Mg2ZnS3 [Cmc21], temperature: 300, grain: 20, mass of: Zn, mass: 112.4 by Boltzmann equation in r²SCAN, with Zn's mass set to 112.4 => direction-averaged κ<sub>L</sub> (20 nm grains, 300 K, r²SCAN phonon BTE, one element's mass changed) 2.62 W/m-K
MgMoN2 [P63/mmc], temperature: 300, grain: 20, mass of: Mg, mass: 47.9 by Boltzmann equation in r²SCAN, with Mg's mass set to 47.9 => direction-averaged κ<sub>L</sub> (20 nm grains, 300 K, r²SCAN phonon BTE, one element's mass changed) 13.44 W/m-K
Mg4ZnSe5 [R3m], temperature: 300, grain: 20, mass of: Zn, mass: 112.4 by Boltzmann equation in r²SCAN+rVV10, with Zn's mass set to 112.4 => direction-averaged κ<sub>L</sub> (20 nm grains, 300 K, r²SCAN phonon BTE, one element's mass changed) 2.94 W/m-K
tetragonal BeSnP<sub>2</sub> [I-42d, #122], temperature: 300, grain: 20, mass of: P, mass: 74.9 by Boltzmann equation in r²SCAN+rVV10, with P's mass set to 74.9 => direction-averaged κ<sub>L</sub> (20 nm grains, 300 K, r²SCAN phonon BTE, one element's mass changed) 4.43 W/m-K
tetragonal ordered MgSe<sub>0.5</sub>S<sub>0.5</sub> [P-4m2, #115], temperature: 300, grain: 20, mass of: Mg, mass: 65.4 by Boltzmann equation in r²SCAN, with Mg's mass set to 65.4 => direction-averaged κ<sub>L</sub> (20 nm grains, 300 K, r²SCAN phonon BTE, one element's mass changed) 3.98 W/m-K
cubic ordered CaSe<sub>0.25</sub>S<sub>0.75</sub> [Pm-3m, #221], temperature: 300, grain: 20, mass of: Se, mass: 32.1 by Boltzmann equation in r²SCAN, with Se's mass set to 32.1 => direction-averaged κ<sub>L</sub> (20 nm grains, 300 K, r²SCAN phonon BTE, one element's mass changed) 5.70 W/m-K
rhombohedral BiInSe<sub>3</sub> [R3m, #160], temperature: 300, grain: 20, mass of: Bi, mass: 74.9 by Boltzmann equation in r²SCAN+rVV10, with Bi's mass set to 74.9 => direction-averaged κ<sub>L</sub> (20 nm grains, 300 K, r²SCAN phonon BTE, one element's mass changed) 0.69 W/m-K
HfSi2O6 [P42/mnm], temperature: 300, grain: 20, mass of: Hf, mass: 28.0 by Boltzmann equation in r²SCAN, with Hf's mass set to 28 => direction-averaged κ<sub>L</sub> (20 nm grains, 300 K, r²SCAN phonon BTE, one element's mass changed) 6.96 W/m-K
Ga2O3 [Pbcn], temperature: 300, grain: 20, mass of: Ga, mass: 102.9 by Boltzmann equation in r²SCAN, with Ga's mass set to 102.9 => direction-averaged κ<sub>L</sub> (20 nm grains, 300 K, r²SCAN phonon BTE, one element's mass changed) 4.06 W/m-K
rhombohedral Sc<sub>3</sub>AlO<sub>6</sub> [R-3, #148], temperature: 300, grain: 20, mass of: Sc, mass: 175.0 by Boltzmann equation in r²SCAN, with Sc's mass set to 175 => direction-averaged κ<sub>L</sub> (20 nm grains, 300 K, r²SCAN phonon BTE, one element's mass changed) 3.27 W/m-K
rhombohedral Ag<sub>2</sub>Ta<sub>4</sub>O<sub>11</sub> [R-3c, #167], temperature: 300, grain: 20, mass of: Ag, mass: 4.0 by Boltzmann equation in r²SCAN, with Ag's mass set to 4 => direction-averaged κ<sub>L</sub> (20 nm grains, 300 K, r²SCAN phonon BTE, one element's mass changed) 1.49 W/m-K
rhombohedral ordered ZnTe<sub>0.25</sub>S<sub>0.75</sub> [R3m, #160], temperature: 300, grain: 20, mass of: Zn, mass: 32.1 by Boltzmann equation in r²SCAN+rVV10, with Zn's mass set to 32.1 => direction-averaged κ<sub>L</sub> (20 nm grains, 300 K, r²SCAN phonon BTE, one element's mass changed) 3.73 W/m-K
ZnSc<sub>2</sub>S<sub>4</sub> thiospinel, temperature: 300, grain: 20, mass of: Sc, mass: 27.0 by Boltzmann equation in r²SCAN, with Sc's mass set to 27 => direction-averaged κ<sub>L</sub> (20 nm grains, 300 K, r²SCAN phonon BTE, one element's mass changed) 2.68 W/m-K
rhombohedral CdGa<sub>10</sub>O<sub>16</sub> [R3m, #160], temperature: 300, grain: 20, mass of: Cd, mass: 24.3 by Boltzmann equation in r²SCAN, with Cd's mass set to 24.3 => direction-averaged κ<sub>L</sub> (20 nm grains, 300 K, r²SCAN phonon BTE, one element's mass changed) 2.63 W/m-K
tetragonal BeCdGe<sub>2</sub>As<sub>4</sub> [I-4, #82], temperature: 300, grain: 20, mass of: Be, mass: 72.6 by Boltzmann equation in r²SCAN, with Be's mass set to 72.6 => direction-averaged κ<sub>L</sub> (20 nm grains, 300 K, r²SCAN phonon BTE, one element's mass changed) 2.68 W/m-K
CdSiP2 [I-42d], temperature: 300, grain: 20, mass of: Si, mass: 112.4 by Boltzmann equation in r²SCAN, with Si's mass set to 112.4 => direction-averaged κ<sub>L</sub> (20 nm grains, 300 K, r²SCAN phonon BTE, one element's mass changed) 2.55 W/m-K